Relaxed structures from a DFT study of Al on Ga's site at the Ga core of the 30° Shockley partial in GaAs (F-43m)

They can include metastable forms and reference structures, such as a clean host or a free molecule. Learned potentials proposed many of the starting structures, and made any amorphous part.

The defect in the perfect supercell (AlAs288Ga287, charge +2), relaxed in r2SCAN:
576
Lattice="20.8284 -19.6372 0 20.8284 19.6372 0 0 0 16.0337" pbc="T T T"
As 20.829 -17.183 -0.001
Ga 23.142 -16.367 0
As 16.2 -13.91 -0.001
As 23.143 -13.91 -0.001
Ga 18.514 -13.094 0
Ga 25.457 -13.094 0
As 11.572 -10.637 -0.001
As 18.515 -10.637 -0.001
As 25.458 -10.637 -0.001
Ga 13.885 -9.821 0
Ga 20.828 -9.821 0
Ga 27.771 -9.821 0
As 13.886 -7.364 -0.001
As 20.829 -7.364 -0.001
As 27.77 -7.364 0
Ga 9.257 -6.548 0
Ga 16.2 -6.548 0
Ga 23.142 -6.548 0
Ga 30.083 -6.549 0
As 9.258 -4.091 -0.001
As 16.2 -4.092 -0.001
As 23.143 -4.091 -0.001
As 30.086 -4.091 -0.001
As 37.029 -4.091 -0.001
Ga 4.628 -3.275 0
Ga 11.571 -3.275 0
Ga 18.514 -3.275 0
Ga 25.457 -3.275 0
Ga 32.4 -3.272 0
As 4.629 -0.819 -0.001
As 11.572 -0.819 -0.001
As 18.515 -0.819 -0.001
As 25.458 -0.819 -0.001
As 32.4 -0.817 0
As 39.343 -0.819 -0.001
Ga 0 -0.003 0
Ga 6.943 -0.002 0
Ga 13.886 -0.002 0
Ga 20.828 -0.003 0
Ga 27.771 -0.002 0
Ga 34.714 -0.002 0.001
As 6.944 2.454 -0.001
As 13.886 2.454 -0.001
As 20.829 2.454 -0.001
As 27.772 2.454 -0.001
As 34.715 2.454 -0.001
Ga 9.257 3.271 0
Ga 16.2 3.27 0
Ga 23.143 3.27 0
Ga 30.085 3.271 0
Ga 37.028 3.271 0
As 9.258 5.727 -0.001
As 16.2 5.727 -0.001
As 23.143 5.727 -0.001
As 30.086 5.727 -0.001
Ga 11.571 6.544 0
Ga 18.514 6.543 0
Ga 25.457 6.543 0
Ga 32.4 6.544 0
As 11.572 9 -0.001
As 18.515 9 -0.001
As 25.458 9 -0.001
Ga 13.887 9.816 0.002
Ga 20.828 9.816 0
Ga 27.771 9.816 0
As 13.886 12.273 -0.001
As 20.829 12.273 -0.001
As 27.772 12.273 -0.001
Ga 16.201 13.088 0.002
Ga 23.142 13.089 0
As 23.143 15.546 -0.001
Ga 18.514 16.362 0
Ga 19.671 -16.367 2.005
As 19.672 -13.91 2.004
As 26.615 -13.91 2.004
Ga 15.043 -13.094 2.005
Ga 21.985 -13.094 2.004
As 15.043 -10.637 2.004
As 21.986 -10.637 2.003
As 28.929 -10.637 2.004
Ga 10.414 -9.821 2.004
Ga 17.357 -9.821 2.004
Ga 24.3 -9.821 2.004
As 10.415 -7.364 2.003
As 17.358 -7.364 2.003
As 24.3 -7.364 2.004
As 31.243 -7.364 2.003
Ga 12.728 -6.548 2.004
Ga 19.671 -6.548 2.004
Ga 26.613 -6.548 2.005
Ga 33.558 -6.549 2.006
As 5.786 -4.091 2.004
As 12.729 -4.092 2.004
As 19.672 -4.092 2.003
As 26.615 -4.091 2.004
As 33.557 -4.091 2.003
Ga 8.1 -3.275 2.005
Ga 15.043 -3.275 2.004
Ga 21.985 -3.275 2.005
Ga 28.928 -3.275 2.004
Ga 35.871 -3.275 2.005
As 1.158 -0.819 2.004
As 8.101 -0.819 2.004
As 15.043 -0.819 2.003
As 21.986 -0.819 2.004
As 28.929 -0.818 2.004
As 35.872 -0.819 2.004
Ga 3.471 -0.002 2.005
Ga 10.414 -0.002 2.005
Ga 17.357 -0.002 2.004
Ga 24.3 -0.002 2.005
Ga 31.242 -0.002 2.005
Ga 38.185 -0.002 2.005
As 3.472 2.454 2.004
As 10.415 2.454 2.004
As 17.358 2.454 2.003
As 24.3 2.454 2.003
As 31.243 2.455 2.004
As 38.186 2.454 2.004
Ga 5.786 3.271 2.005
Ga 12.728 3.271 2.004
Ga 19.671 3.27 2.004
Ga 26.614 3.271 2.005
Ga 33.557 3.271 2.005
As 12.729 5.727 2.003
As 19.672 5.727 2.004
As 26.615 5.727 2.004
As 33.557 5.727 2.004
Ga 8.1 6.543 2.004
Ga 15.043 6.542 2.005
Ga 21.985 6.543 2.004
Ga 28.928 6.544 2.005
As 15.044 8.998 2.004
As 21.986 9 2.004
As 28.929 9 2.004
Ga 10.414 9.816 2.004
Ga 17.357 9.816 2.004
Ga 24.3 9.816 2.004
As 17.359 12.273 2.004
As 24.3 12.273 2.004
Ga 19.672 13.089 2.005
Ga 26.614 13.089 2.004
As 19.672 15.546 2.004
Ga 21.985 16.362 2.005
As 20.829 -17.183 4.008
Ga 23.142 -16.367 4.009
As 16.2 -13.91 4.008
As 23.143 -13.91 4.008
Ga 18.514 -13.094 4.009
Ga 25.457 -13.094 4.009
As 11.572 -10.637 4.008
As 18.515 -10.637 4.008
As 25.458 -10.637 4.008
Ga 13.885 -9.821 4.009
Ga 20.828 -9.821 4.009
Ga 27.771 -9.821 4.009
As 13.886 -7.364 4.008
As 20.829 -7.365 4.008
As 27.772 -7.364 4.008
Ga 9.257 -6.548 4.009
Ga 16.2 -6.548 4.009
Ga 23.142 -6.548 4.009
Ga 30.086 -6.548 4.008
As 9.258 -4.091 4.008
As 16.2 -4.092 4.008
As 23.143 -4.091 4.008
As 30.086 -4.091 4.008
As 37.029 -4.091 4.008
Ga 4.628 -3.275 4.009
Ga 11.571 -3.275 4.009
Ga 18.514 -3.275 4.009
Ga 25.457 -3.275 4.009
Ga 32.4 -3.275 4.008
As 4.629 -0.819 4.008
As 11.572 -0.819 4.008
As 18.515 -0.819 4.008
As 25.457 -0.818 4.008
As 32.4 -0.818 4.008
As 39.343 -0.819 4.008
Ga 0 -0.003 4.009
Ga 6.943 -0.002 4.009
Ga 13.886 -0.002 4.009
Ga 20.828 -0.003 4.009
Ga 27.771 -0.002 4.009
Ga 34.714 -0.002 4.009
As 6.944 2.454 4.008
As 13.886 2.454 4.008
As 20.829 2.454 4.008
As 27.772 2.454 4.008
As 34.714 2.454 4.008
Ga 9.257 3.271 4.009
Ga 16.2 3.27 4.009
Ga 23.143 3.27 4.009
Ga 30.085 3.271 4.009
Ga 37.028 3.27 4.009
As 9.258 5.727 4.008
As 16.201 5.726 4.008
As 23.143 5.727 4.008
As 30.086 5.727 4.008
Ga 11.571 6.543 4.009
Ga 18.514 6.543 4.009
Ga 25.457 6.543 4.009
Ga 32.4 6.544 4.009
As 11.572 9 4.008
As 18.515 9 4.008
As 25.458 9 4.008
Ga 13.885 9.816 4.009
Ga 20.828 9.816 4.009
Ga 27.771 9.816 4.009
As 13.886 12.273 4.009
As 20.829 12.273 4.008
As 27.772 12.273 4.008
Ga 16.2 13.089 4.009
Ga 23.143 13.089 4.009
As 23.143 15.546 4.008
Ga 18.514 16.362 4.009
Ga 19.671 -16.367 6.013
As 19.672 -13.91 6.012
As 26.615 -13.91 6.012
Ga 15.043 -13.094 6.013
Ga 21.985 -13.094 6.013
As 15.043 -10.637 6.012
As 21.986 -10.637 6.012
As 28.929 -10.637 6.012
Ga 10.414 -9.821 6.013
Ga 17.357 -9.821 6.013
Ga 24.3 -9.821 6.013
As 10.415 -7.364 6.012
As 17.357 -7.364 6.012
As 24.3 -7.364 6.012
As 31.243 -7.364 6.012
Ga 12.728 -6.548 6.013
Ga 19.671 -6.548 6.013
Ga 26.614 -6.548 6.013
Ga 33.556 -6.548 6.013
As 5.786 -4.091 6.012
As 12.729 -4.092 6.012
As 19.672 -4.092 6.012
As 26.615 -4.091 6.012
As 33.557 -4.091 6.012
Ga 8.1 -3.275 6.013
Ga 15.043 -3.275 6.013
Ga 21.985 -3.275 6.013
Ga 28.928 -3.275 6.013
Ga 35.871 -3.275 6.013
As 1.158 -0.819 6.012
As 8.101 -0.819 6.012
As 15.043 -0.819 6.012
As 21.986 -0.819 6.012
As 28.929 -0.819 6.012
As 35.872 -0.819 6.012
Ga 3.471 -0.002 6.013
Ga 10.414 -0.002 6.013
Ga 17.357 -0.003 6.013
Ga 24.299 -0.002 6.013
Ga 31.242 -0.002 6.013
Ga 38.185 -0.002 6.013
As 3.472 2.454 6.012
As 10.415 2.454 6.012
As 17.358 2.454 6.012
As 24.3 2.454 6.012
As 31.243 2.454 6.012
As 38.186 2.454 6.012
Ga 5.786 3.271 6.013
Ga 12.728 3.271 6.013
Ga 19.671 3.27 6.013
Ga 26.614 3.271 6.013
Ga 33.556 3.271 6.013
As 12.729 5.727 6.012
As 19.672 5.727 6.012
As 26.615 5.727 6.012
As 33.557 5.727 6.012
Ga 8.1 6.543 6.013
Ga 15.043 6.543 6.013
Ga 21.985 6.543 6.013
Ga 28.928 6.544 6.013
As 15.043 9 6.012
As 21.986 9 6.012
As 28.929 9 6.012
Ga 10.414 9.816 6.013
Ga 17.357 9.816 6.013
Ga 24.3 9.816 6.013
As 17.358 12.273 6.012
As 24.301 12.273 6.012
Ga 19.671 13.089 6.013
Ga 26.614 13.089 6.013
As 19.672 15.546 6.012
Ga 21.985 16.362 6.013
As 20.829 -17.183 8.016
Ga 23.142 -16.367 8.017
As 16.2 -13.91 8.016
As 23.143 -13.91 8.016
Ga 18.514 -13.094 8.017
Ga 25.457 -13.094 8.017
As 11.572 -10.637 8.016
As 18.515 -10.637 8.016
As 25.458 -10.637 8.016
Ga 13.885 -9.821 8.017
Ga 20.828 -9.821 8.017
Ga 27.771 -9.821 8.017
As 13.886 -7.365 8.016
As 20.829 -7.365 8.016
As 27.772 -7.364 8.016
Ga 9.257 -6.548 8.017
Ga 16.2 -6.548 8.017
Ga 23.142 -6.548 8.017
Ga 30.086 -6.548 8.018
As 9.258 -4.092 8.016
As 16.2 -4.092 8.016
As 23.143 -4.092 8.016
As 30.086 -4.092 8.016
As 37.029 -4.091 8.016
Ga 4.628 -3.275 8.017
Ga 11.571 -3.275 8.017
Ga 18.514 -3.275 8.017
Ga 25.457 -3.275 8.017
Ga 32.4 -3.275 8.017
As 4.629 -0.819 8.016
As 11.572 -0.819 8.016
As 18.515 -0.819 8.016
As 25.457 -0.819 8.016
As 32.4 -0.819 8.016
As 39.343 -0.819 8.016
Ga 0 -0.003 8.017
Ga 6.943 -0.002 8.017
Ga 13.886 -0.002 8.017
Ga 20.828 -0.003 8.017
Ga 27.771 -0.002 8.017
Ga 34.714 -0.002 8.017
As 6.943 2.454 8.016
As 13.886 2.454 8.016
As 20.829 2.454 8.016
As 27.772 2.454 8.016
As 34.714 2.454 8.016
Ga 9.257 3.271 8.017
Ga 16.2 3.27 8.017
Ga 23.143 3.27 8.017
Ga 30.085 3.271 8.017
Ga 37.028 3.27 8.017
As 9.258 5.727 8.016
As 16.201 5.726 8.016
As 23.143 5.727 8.016
As 30.086 5.727 8.016
Ga 11.571 6.543 8.017
Ga 18.514 6.543 8.017
Ga 25.457 6.543 8.017
Ga 32.399 6.543 8.017
As 11.572 9 8.016
As 18.515 9 8.016
As 25.458 9 8.016
Ga 13.885 9.816 8.017
Ga 20.828 9.816 8.017
Ga 27.771 9.816 8.017
As 13.886 12.273 8.015
As 20.829 12.273 8.016
As 27.772 12.273 8.016
Ga 16.2 13.089 8.017
Ga 23.143 13.089 8.017
As 23.143 15.546 8.016
Ga 18.514 16.362 8.017
Ga 19.671 -16.367 10.021
As 19.672 -13.91 10.02
As 26.615 -13.91 10.02
Ga 15.043 -13.094 10.021
Ga 21.985 -13.094 10.021
As 15.043 -10.637 10.02
As 21.986 -10.637 10.02
As 28.929 -10.637 10.02
Ga 10.414 -9.821 10.021
Ga 17.357 -9.821 10.021
Ga 24.3 -9.821 10.021
As 10.415 -7.364 10.02
As 17.358 -7.364 10.02
As 24.3 -7.364 10.02
As 31.243 -7.364 10.021
Ga 12.728 -6.548 10.021
Ga 19.671 -6.548 10.021
Ga 26.613 -6.548 10.021
Ga 33.558 -6.549 10.02
As 5.786 -4.091 10.021
As 12.729 -4.092 10.02
As 19.672 -4.092 10.02
As 26.615 -4.091 10.02
As 33.557 -4.091 10.021
Ga 8.1 -3.275 10.021
Ga 15.043 -3.275 10.021
Ga 21.985 -3.275 10.021
Ga 28.928 -3.275 10.021
Ga 35.871 -3.275 10.021
As 1.158 -0.819 10.021
As 8.101 -0.819 10.02
As 15.043 -0.819 10.02
As 21.986 -0.819 10.02
As 28.929 -0.819 10.02
As 35.872 -0.819 10.021
Ga 3.471 -0.002 10.021
Ga 10.414 -0.002 10.021
Ga 17.357 -0.003 10.021
Ga 24.3 -0.002 10.021
Ga 31.242 -0.002 10.021
Ga 38.185 -0.002 10.021
As 3.472 2.454 10.02
As 10.415 2.454 10.02
As 17.358 2.454 10.02
As 24.3 2.454 10.02
As 31.243 2.455 10.02
As 38.186 2.454 10.021
Ga 5.786 3.271 10.021
Ga 12.728 3.271 10.021
Ga 19.671 3.27 10.021
Ga 26.614 3.271 10.021
Ga 33.557 3.271 10.021
As 12.729 5.727 10.021
As 19.672 5.727 10.02
As 26.615 5.727 10.02
As 33.557 5.727 10.02
Ga 8.1 6.543 10.021
Ga 15.043 6.542 10.021
Ga 21.985 6.543 10.021
Ga 28.928 6.544 10.021
As 15.044 8.998 10.02
As 21.986 9 10.021
As 28.929 9 10.02
Ga 10.414 9.816 10.021
Ga 17.357 9.816 10.021
Ga 24.3 9.816 10.021
As 17.359 12.273 10.02
As 24.3 12.273 10.021
Ga 19.672 13.089 10.021
Ga 26.614 13.089 10.021
As 19.672 15.546 10.021
Ga 21.985 16.362 10.021
As 20.829 -17.183 12.025
Ga 23.142 -16.367 12.025
As 16.2 -13.91 12.025
As 23.143 -13.91 12.025
Ga 18.514 -13.094 12.026
Ga 25.457 -13.094 12.025
As 11.572 -10.637 12.025
As 18.515 -10.637 12.025
As 25.458 -10.637 12.025
Ga 13.885 -9.821 12.025
Ga 20.828 -9.821 12.025
Ga 27.771 -9.821 12.025
As 13.886 -7.365 12.025
As 20.829 -7.364 12.025
As 27.77 -7.364 12.024
Ga 9.257 -6.548 12.025
Ga 16.2 -6.548 12.025
Ga 23.142 -6.548 12.025
Ga 30.083 -6.549 12.026
As 9.258 -4.091 12.025
As 16.2 -4.092 12.025
As 23.143 -4.091 12.025
As 30.086 -4.091 12.025
As 37.029 -4.092 12.025
Ga 4.628 -3.275 12.026
Ga 11.571 -3.275 12.025
Ga 18.514 -3.275 12.025
Ga 25.457 -3.275 12.025
Ga 32.4 -3.273 12.026
As 4.629 -0.819 12.025
As 11.572 -0.819 12.025
As 18.515 -0.819 12.025
As 25.458 -0.819 12.025
As 32.4 -0.817 12.024
As 39.343 -0.819 12.025
Ga 0 -0.003 12.026
Ga 6.943 -0.002 12.025
Ga 13.886 -0.002 12.025
Ga 20.828 -0.003 12.025
Ga 27.771 -0.002 12.025
Ga 34.714 -0.002 12.025
As 6.944 2.454 12.025
As 13.886 2.454 12.025
As 20.829 2.454 12.025
As 27.772 2.454 12.025
As 34.715 2.454 12.025
Ga 9.257 3.271 12.025
Ga 16.2 3.27 12.025
Ga 23.143 3.27 12.025
Ga 30.085 3.271 12.025
Ga 37.028 3.271 12.026
As 9.258 5.727 12.025
As 16.2 5.727 12.025
As 23.143 5.727 12.025
As 30.086 5.727 12.025
Ga 11.571 6.544 12.025
Ga 18.514 6.543 12.025
Ga 25.457 6.543 12.025
Ga 32.4 6.544 12.025
As 11.572 9 12.025
As 18.515 9 12.025
As 25.458 9 12.025
Ga 13.887 9.816 12.023
Ga 20.828 9.816 12.025
Ga 27.771 9.816 12.025
As 13.886 12.273 12.025
As 20.829 12.273 12.025
As 27.772 12.273 12.025
Ga 16.201 13.088 12.024
Ga 23.142 13.089 12.026
As 23.143 15.546 12.025
Ga 18.514 16.362 12.026
Ga 19.671 -16.367 14.03
As 19.672 -13.91 14.029
As 26.614 -13.91 14.029
Ga 15.043 -13.094 14.03
Ga 21.985 -13.094 14.03
As 15.043 -10.637 14.029
As 21.986 -10.637 14.029
As 28.928 -10.639 14.029
Ga 10.414 -9.821 14.03
Ga 17.357 -9.821 14.03
Ga 24.3 -9.821 14.03
As 10.415 -7.364 14.029
As 17.358 -7.364 14.029
As 24.3 -7.364 14.029
As 31.243 -7.364 14.029
Ga 12.728 -6.548 14.03
Ga 19.671 -6.548 14.03
Ga 26.614 -6.548 14.03
Al 33.557 -6.547 14.03
As 5.786 -4.091 14.029
As 12.729 -4.092 14.029
As 19.672 -4.092 14.029
As 26.615 -4.091 14.029
As 33.557 -4.091 14.029
Ga 8.1 -3.275 14.03
Ga 15.043 -3.275 14.03
Ga 21.985 -3.275 14.03
Ga 28.928 -3.275 14.03
Ga 35.871 -3.273 14.03
As 1.158 -0.819 14.029
As 8.101 -0.819 14.029
As 15.043 -0.819 14.029
As 21.986 -0.819 14.029
As 28.929 -0.818 14.029
As 35.872 -0.818 14.029
Ga 3.471 -0.003 14.03
Ga 10.414 -0.002 14.03
Ga 17.357 -0.002 14.03
Ga 24.3 -0.002 14.03
Ga 31.242 -0.002 14.03
Ga 38.185 -0.002 14.03
As 3.472 2.454 14.029
As 10.415 2.454 14.029
As 17.358 2.454 14.029
As 24.3 2.454 14.029
As 31.243 2.455 14.029
As 38.186 2.454 14.029
Ga 5.785 3.27 14.03
Ga 12.728 3.271 14.03
Ga 19.671 3.27 14.03
Ga 26.614 3.271 14.03
Ga 33.557 3.271 14.03
As 12.729 5.727 14.029
As 19.672 5.727 14.029
As 26.615 5.727 14.029
As 33.557 5.727 14.029
Ga 8.1 6.543 14.03
Ga 15.043 6.544 14.03
Ga 21.985 6.543 14.03
Ga 28.928 6.544 14.03
As 15.043 9 14.029
As 21.986 9 14.029
As 28.929 9 14.029
Ga 10.412 9.816 14.03
Ga 17.357 9.816 14.03
Ga 24.3 9.816 14.03
As 17.357 12.273 14.029
As 24.3 12.273 14.029
Ga 19.671 13.089 14.03
Ga 26.614 13.089 14.03
As 19.672 15.545 14.029
Ga 21.985 16.362 14.03
